DFT results

| Compound | Symmetry | Case | Functional | Remark | Result |
|---|---|---|---|---|---|
| Σ13 (320)/[001] symmetric tilt boundary in a bcc iron bicrystal | - | - | r2SCAN | this method missed its lab check; r2SCAN probably overstates its magnetism; may depend on the cell's size | grain boundary energy 1.226 J/m²; excess volume per area 0.30 Å |
| gas-phase dissociative ionization e⁻ + AuMe(PH3) → AuMe⁺ + PH3 + 2 e⁻ | - | - | ωB97M-V//ωB97X-D3(BJ) | not checked against measurements | thermochemical threshold energy at 0 K 10.64 eV |
| GeO₂ glass | - | reaction Ge-O + H2O → Ge-OH + H-O of one molecule with one Ge-O bond, a single typical 1.75 Å bond between the attacked Ge (bound to 4 O) and the leaving O (bound to 2 Ge, bond angle 132°) | r²SCAN+rVV10 | this method missed its lab check on reaction energies; a learned potential made the glass; the attacked bond doesn't fully break | free energy of reaction (each gas at 1 bar, 25 °C) 0.64 eV; free energy of reaction (each gas at 1 bar, 400 °C) 1.24 eV; free energy of reaction (each gas at 1 bar, 900 °C) 2.01 eV |
| bare α-Al2O3(0001) | - | C atom (bonded to 3 H and Ga; C-Ga 1.98 Å) of intact adsorbed GaMe3, coverage 0.73 per nm² | r²SCAN on r²SCAN+rVV10 geometries | at best metastable, as a reacted form is lower | Bader charge of C (ground state) -0.43 e; Bader charge of C (with the core hole, counting its charge) -1.23 e; adsorbate's gain of Bader electrons with the core hole (which overstates the charge transfer) 0.14 |
| gas-phase reaction SnH3Br → SnH3 + Br | - | - | a collision-limit estimate on ωB97M-V//PBE0-D3(BJ) | not checked against measurements | log10 of an upper bound on the high-pressure rate constant in s⁻¹ (200 °C) -19.5; log10 of an upper bound on the high-pressure rate constant in s⁻¹ (300 °C) -13.2; log10 of an upper bound on the high-pressure rate constant in s⁻¹ (400 °C) -8.9 |
| wurtzite ZnO | P63mc | Si on Zn's site next to a vacancy of Zn, charge +2, spin 1, about Cs symmetry, nucleus: O with 4 Zn at 1.95 to 1.99 Å, 3.02 Å from the atom with the most spin, mean of 2 alike | HSE06 | - | isotropic ¹⁷O hyperfine coupling a -2.39 MHz; axial ¹⁷O hyperfine coupling b (A∥ = a + 2b) -3.20 MHz; quadrupole coupling eQVzz/h of ¹⁷O -0.71 MHz; field-gradient asymmetry η 0.27; net spin on the atom (in its Voronoi cell) 0.034 electrons; net s spin on the atom (in its PAW sphere) 0.001 electrons |
| polar orthorhombic (Pca21) HfO₂ with Ti on 6.25% of the cation sites | - | lattice-matched to the polar phase's (001) plane under -2% biaxial strain, own minimum-energy orientation, cation disorder from a single Hf₃₀Ti₂O₆₄ SQS | r²SCAN+rVV10 | not checked against measurements | shortest edge of the pseudocubic cell 4.899 Å; middle edge of the pseudocubic cell 5.118 Å; longest edge of the pseudocubic cell 5.238 Å |
| gas-phase dissociative electron attachment e⁻ + Si(iPr)Cl2 → Si(iPr)Cl + Cl⁻ | - | - | ωB97M-V//ωB97X-D3(BJ) | not checked against measurements | thermochemical threshold energy at 0 K -0.27 eV |
| bixbyite In2O3 | Ia-3 | Ni on In's site, on the 8a site with 6 O neighbours at a mean 2.18 Å | HSE06 | - | distance from the Ni atom to its nearest neighbour, O (charge +1) 1.93 Å; displacement of the Ni atom from the lattice site (charge +1) 0.00 Å; distance from the Ni atom to its nearest neighbour, O (charge 0) 1.96 Å; displacement of the Ni atom from the lattice site (charge 0) 0.00 Å; distance from the Ni atom to its nearest neighbour, O (charge -1) 2.13 Å; displacement of the Ni atom from the lattice site (charge -1) 0.00 Å |
| Fd-3m germanium host with aluminum impurities at 3.12% occupancy of the Ge site (1.4×10²¹ cm⁻³) | - | periodically repeated neutral dopants, lattice constants fixed at the undoped r2SCAN values, no SOC, L-point conduction band edge | r2SCAN | not checked against measurements | shift of the valence band edge on doping (aligned at the host's cores) 0.125 eV; spectral weight kept by the valence band edge 97 %; share of the valence band edge on Al 2.3 %; shift of the conduction band edge on doping (aligned at the host's cores) 0.131 eV; spectral weight kept by the conduction band edge 94 %; share of the conduction band edge on Al 1.2 % |
| amorphous In-Ga-Zn oxide (In:Ga:Zn = 1:1:2) | - | Zn atom (bonded to 4 O and 1 H; to 4 O without the defect; 1.95 Å from the defect) at an O vacancy holding one H (charge -1; as H on metal; the missing O was bonded to 2 Ga and 1 Zn; nearest metals Ga at 1.6 Å, Zn at 2.0 Å, In at 3.0 Å, Zn at 3.2 Å and Zn at 3.4 Å) | r2SCAN | not checked against measurements; a learned potential made the glass; it may ionize in a larger cell; metals trap two of the electrons, and in HSE06 such forms are almost never as stable as charge +1; includes a lasting rearrangement of the glass; without the cell's charged background, about 0.2 eV higher per unit of positive charge; with the core hole its sign may differ | initial-state Zn 1s binding-energy shift (relative to its element's mean in the defect-free film) -0.05 eV; initial-state Zn 1s binding-energy shift (relative to the same atom without the defect) 0.05 eV |
| cubic diamond (C) | - | carbon–hydrogen defect pair (Cᵢ–Hᵢ), charge +1, Cs symmetry, local vibrational mode: the 2nd highest of 6 found about its light atoms | r2SCAN | - | isotope shift of the harmonic wavenumber (D in place of the defect's H) -24.3 cm-1; harmonic H/D wavenumber ratio (D in place of the defect's H) 1.013; isotope shift of the harmonic wavenumber (¹³C in place of ¹²C at the defect's C) -11.7 cm-1; isotope shift of the harmonic wavenumber (¹³C in place of ¹²C at a C 1.30 Å from the defect's C) -18.6 cm-1 |
| ZnInGaO₄ | #160 | arsenic incorporated on the indium sublattice (AsIn), ordered cell, neutral defect density 1e20 cm⁻³ | r²SCAN + T-matrix and Boltzmann transport | this method missed its lab check; the real, disordered material conducts heat much less well | mean phonon-defect scattering rate (0.5 THz) 0.017 ns⁻¹; mean phonon-defect scattering rate (1 THz) 0.25 ns⁻¹; mean phonon-defect scattering rate (1.5 THz) 1.4 ns⁻¹; mean phonon-defect scattering rate (2 THz) 4.8 ns⁻¹; mean phonon-defect scattering rate (3 THz) 59 ns⁻¹; mean phonon-defect scattering rate (4 THz) 64 ns⁻¹ |
| the 180° domain wall on (010) in polar orthorhombic (Pca21) HfO2 | - | with the tetragonal pattern kept and the polar layers shifted by half a cell | LDA on r²SCAN+rVV10 geometries | not checked against measurements | wall energy 406.4 mJ/m²; barrier for the whole wall to move one step (with oxygen staying in its cation tetrahedron) 131.3 mJ/m² |
| amorphous SiO₂ with 4.1 OH/nm² | - | methoxytrimethylsilane adsorbed, 1.45 nm² surface unit cell | transition-state theory on ωB97M-V//r²SCAN+rVV10 | not checked against measurements; one patch of a glass that a learned potential made; the slab has a lower form | Arrhenius activation energy of molecular desorption (250 °C) 0.98 eV; log10 of the rate constant of molecular desorption in s⁻¹ (150 °C) 6.5; log10 of the rate constant of molecular desorption in s⁻¹ (250 °C) 8.8; log10 of the rate constant of molecular desorption in s⁻¹ (350 °C) 10.3; log10 of the rate constant of molecular desorption in s⁻¹ (450 °C) 11.3 |
| (Mg, Ta)-codoped w-GaN with Mg on 25% and Ta on 12.5% of cation sites | - | cell and ions relaxed to zero stress, single Ga₃₀Mg₁₂Ta₆N₄₈ SQS cell | PBEsol | the same calculation in r2SCAN+rVV10 missed its lab check | optical permittivity perpendicular to c 6.04; optical permittivity along c 6.31 |
| Al(C2H5)Cl2 adsorbed on Al/Ni-terminated NiAl(110) | - | - | detailed balance with unit sticking on r²SCAN+rVV10//rev-vdW-DF2 | the same calculation in rev-vdW-DF2 missed its lab check on binding energies | log10 of the desorption rate constant in s⁻¹ (200 °C) -0.9; log10 of the desorption rate constant in s⁻¹ (300 °C) 2.2; log10 of the desorption rate constant in s⁻¹ (400 °C) 4.4 |
| SiH₃N(CH₃)₂* → SiH₂N(CH₃)₂* + H* on Mo(321) | - | - | r²SCAN+rVV10//rev-vdW-DF2 | the same calculation in rev-vdW-DF2 missed its lab check; it probably has a faster way to split | activation barrier from the adsorbed reactant 0.05 eV; energy of the transition state relative to the gas-phase reactant -3.29 eV |
| amorphous Si3N4 with 4.3 NH2 and 4.3 NH per nm² | - | reaction C5H7O2* + H2O → Hacac + OH* at a full inhibitor layer of acetylacetone (enol) (bound by Hacac + NH2* → C5H7O2* + NH3; 3.4 per nm²), 1.16 nm² cell, gas at 10 Pa | transition-state theory on rev-vdW-DF2//r²SCAN+rVV10 | r2SCAN+rVV10 missed its lab check on layers' densities and losses; a higher saddle may lie on the way; its edge-sharing tetrahedra may be unusually reactive; one patch of a glass that a learned potential made; the slab has a lower form | Arrhenius activation energy of the reaction from the adsorbed state (250 °C) 0.80 eV; log10 of the rate constant of the reaction from the adsorbed state in s⁻¹ (250 °C) 3.1; log10 of the reverse rate constant in s⁻¹ (250 °C) -2.4; log10 of the reaction probability per collision (250 °C) -9.9 |
| MoP | P-6m2 | (0001) top surface, current along [11-20], single crystal with fully diffuse surfaces | r²SCAN + a Boltzmann size-effect model | not checked against measurements; its bulk resistivity comes from a calculation that missed its lab check | square-wire resistivity at 295 K (5 nm wide) 35.8 μΩ cm; square-wire resistivity at 295 K (10 nm wide) 24.1 μΩ cm; square-wire resistivity at 295 K (20 nm wide) 18.0 μΩ cm |
| clean TiN(100) | - | inhibitor layer of (diethylamino)trimethylsilane (bound by SiMe3(NEt2) → SiC7H18N* + ½ H2), 1.78 nm² surface unit cell | r²SCAN+rVV10 | this method missed its lab check on layers' densities and losses; this layer may not form | reaction energy per added molecule (from 0 to 0.6 per nm²) -0.71 eV; reaction energy per added molecule (from 0.6 to 1.1 per nm²) -0.66 eV; reaction energy per added molecule (from 1.1 to 1.7 per nm²) -0.78 eV; reaction energy per added molecule (from 1.7 to 2.2 per nm²) -0.10 eV |
| 3C-SiC (F-43m) with N on 0.926% of the Si sites (4.5×10²⁰ cm⁻³) | - | periodic array of neutral dopants, at the undoped r2SCAN lattice, site symmetry 3m, no spin-orbit coupling | LAK on r²SCAN geometries | not checked against measurements | calculated band gap of the undoped host 2.135 eV |
| AlMe2Cl adsorbed on bare Pd(111) | - | coverage 0.95 per nm², intact | r²SCAN+rVV10 | this method missed its lab check; partly dissociated, with a bond stretched by over 18% | adsorption energy (against half a free [AlMe2Cl]2 molecule) -1.54 eV |
| Sr₂HfO₄ member of the Ruddlesden-Popper homologous series | - | monodomain P42/ncm phase under (001) epitaxial strain of 0%, referred to ideal Ruddlesden-Popper axes a ≤ b, fixed-strain response at 0 K | LDA | not checked against measurements | mean static permittivity 19.5; static permittivity normal to the film 14.1; static permittivity along a 22.3; static permittivity along b 22.3; static permittivity along c 14.1 |
| bare Cu(111) | - | reaction [C4H9S]* + Ta(NMe2)5 → NMe2* + [C4H9S]Ta(NMe2)4 (Ta(NMe2)5 = pentakis(dimethylamido)tantalum) at a full inhibitor layer of butanethiol (bound by BuSH → C4H9S* + ½ H2; 6.1 per nm²), less one molecule per cell,, 1.48 nm² cell, gas at 10 Pa | transition-state theory on rev-vdW-DF2//r²SCAN+rVV10 | not checked against measurements; a surface atom is drawn up, over an unknown barrier; an inhibitor lifts off the surface, over an unknown barrier; from a constrained structure, not a true saddle; includes a rearrangement of the surface; the final products' energy is unknown; the top may be a constrained point on the way into the layer; with estimated vibrations | log10 of the net rate per site in s⁻¹, ignoring competing reactions (150 °C) -27.0; log10 of the net rate per site in s⁻¹, ignoring competing reactions (250 °C) -22.2; log10 of the net rate per site in s⁻¹, ignoring competing reactions (350 °C) -18.9 |
| isolated system of one neutral carbon atom and one neutral neon atom | - | lowest electronic state found, relative to the separated-atom limit | scalar-relativistic ωB97M-V | not checked against measurements | interaction energy (2.2 Å apart) 0.091 eV; interaction energy (2.4 Å apart) 0.026 eV |
| amorphous SiOCN with 11 at.% H (Si₄₀O₄₀N₁₈C₁₀H₁₄ model) | - | one Cl2 molecule, lowest-energy solute site in one amorphous cell, centred 3.25 Å from the nearest atom of the solute-free host, minimum solute–host separation r(Cl–H) = 2.90 Å | rev-vdW-DF2 on r²SCAN+rVV10 geometries | not checked against measurements; the glass is a bond-switching model; for the intact gas, which may also react with the glass | solution energy (from the free gas, negative if bound) -0.55 eV |
| In-Ga-O in the amorphous phase (In:Ga at. ratio 1:5) | - | Ga atom (neighbours O at 1.82, 1.86, 1.99 and 2.03 Å; nearest metal Ga at 2.81 Å; 1.82 Å from the defect) at an O vacancy (charge +1; the missing O was bonded to 3 Ga; nearest metals Ga at 1.6 Å, Ga at 1.8 Å, Ga at 2.1 Å, Ga at 3.2 Å and Ga at 3.9 Å) | HSE06 on r²SCAN geometries | not checked against measurements; a learned potential made the glass; this method's Ga and In couplings were 30 to 70% too small in two measured radicals; the isotropic part lacks core polarization; this form is never the stable one in HSE06 | isotropic ⁶⁹Ga hyperfine coupling 637 MHz; principal ⁶⁹Ga hyperfine value (smallest in size) 597 MHz; principal ⁶⁹Ga hyperfine value (middle in size) 599 MHz; principal ⁶⁹Ga hyperfine value (largest in size) 713 MHz |
| In-Zn-O in the amorphous phase (In:Zn at. ratio 1:1) | - | O atom (bonded to 1 In and 3 Zn; 3.66 Å from the defect) at interstitial H (charge -1; as a hydroxyl; nearest metals Zn at 2.2 Å, Zn at 2.4 Å, In at 2.6 Å, In at 2.6 Å and In at 2.7 Å) | r2SCAN | not checked against measurements; a learned potential made the glass; metals trap two of the electrons, and in HSE06 such forms are almost never as stable as charge +1; includes a lasting rearrangement of the glass; without the cell's charged background, about 0.2 eV higher per unit of positive charge; with the core hole its sign may differ | initial-state O 1s binding-energy shift (relative to its element's mean in the defect-free film) -0.01 eV; initial-state O 1s binding-energy shift (relative to the same atom without the defect) -0.18 eV |
| Si(100)(2×1)-Cl, one Cl atop each dimer atom | - | etch step (*Si)SiCl3 + Cl(g) → *Si• + SiCl4(g) (Cl• breaking the last Si-Si back bond; once the site has reacted with 2 Cl2; Ge in place of one of the site's Si neighbours), surface unit cell of 1.18 nm² | transition-state theory on HSE06-D3(BJ)//r²SCAN+rVV10 | this method missed its lab check on barriers; a lower path may exist; includes the strain of a crowded layer; semilocal DFT tends to lower or remove radicals' barriers; without the halogen atom's spin-orbit coupling | log10 of the rate of crossing the barrier in s⁻¹ (from the gas at 1 Torr, per free site, 25 °C) -1.8; log10 of the rate of crossing the barrier in s⁻¹ (from the gas at 1 Torr, per free site, 250 °C) 0.9; log10 of the rate of crossing the barrier in s⁻¹ (from the gas at 1 Torr, per free site, 600 °C) 2.4 |
| polar orthorhombic (Pca21) ZrO2 with Fe on 18.8% of the cation sites and compensating vacancies on 4.69% of the O sites | - | stress-free, one quasi-random Zr26Fe6O61 cell, single domain, axis 1 the long one and 3 along the polarization as counted from fluorite | r²SCAN+rVV10 | - | clamped-ion piezoelectric constant e33 0.59 C/m²; internal-strain part of the piezoelectric constant e33 -3.85 C/m²; clamped-ion elastic constant C33 408 GPa |
| amorphous SiOC (9 at.% C, no H, modeled as Si₄₂C₁₀O₆₄) | - | one Xe atom, at the migration bottleneck of one glass model, inside a ring with 12 Si, 1 C and 11 O members, centred 2.75 Å from the nearest atom before gas insertion, tightest contact 2.95 Å from guest Xe to host O | transition-state theory on r²SCAN+rVV10 | not checked against measurements; the glass is a bond-switching model; may hold only below about 10^3 Pa; the top is approximate, as no saddle converged; uncertain by an order of magnitude or more; a real film may be far more permeable | log10 of the permeability in mol/(m s Pa) (that cell's, dilute gas, 25 °C) -20.1 |